{"formula": "gas-phase reaction Ag(hfac)(NH3) → Ag(hfac) + NH3", "case": "hfac: hexafluoroacetylacetonato", "xc": "a collision-limit estimate on ωB97M(2)//PBE0-D3(BJ)", "remark": "not checked against measurements", "log10 of an upper bound on the high-pressure rate constant in s⁻¹ at 200 °C": 4.8, "log10 of an upper bound on the high-pressure rate constant in s⁻¹ at 300 °C": 6.9, "log10 of an upper bound on the high-pressure rate constant in s⁻¹ at 400 °C": 8.4}
{"formula": "the gas-phase reaction Co(MeCp)(chd) → Co(chd) + MeCp", "case": "chd: 1,3-cyclohexadiene", "xc": "r2SCAN-D4//PBE0-D3(BJ)", "remark": "not checked against measurements; a ground state's spin is unsure", "bond-breaking enthalpy at 298 K [kJ/mol]": 435.2}